DFT results

Q: What does DFT-r2SCAN give for RbC4O2N2H3S [C2/m]?
A: The highest infrared-active longitudinal optical mode frequency is 3222 cm-1.

Q: What does r2SCAN+U and HSE06 give for MgMo2O5 [Cmcm]?
A: The strongest infrared line wavenumber is 527 cm-1, the maximum IR mode intensity is 2642 km/mol, the IR intensity summed over all modes is 8519 km/mol and the highest infrared-active longitudinal optical mode frequency is 837 cm-1.

Task: estimate the r2SCAN+U result for CoUO4 [Imma].
Answer: U–O nearest-neighbor distance 1.95 Å and Co–O nearest-neighbor distance 1.99 Å

Q: What does DFT-r2SCAN give for triclinic Li<sub>2</sub>Cs<sub>2</sub>GeO<sub>4</sub> [P-1] (calculated at 300 K)?
A: The lattice contribution to the thermal conductivity is 1.1 W/mK, the isotopically pure lattice thermal conductivity is 1.1 W/mK, the phonon thermal conductivity for a grain size of 100 nm is 0.91 W/mK, the lattice heat diffusivity is 0.54 mm²/s, the constant-volume heat capacity is 1.97 MJ/(m³ K) and the anharmonic phonon linewidth as a percentage of phonon frequency (weighted by heat capacity) is 4.4.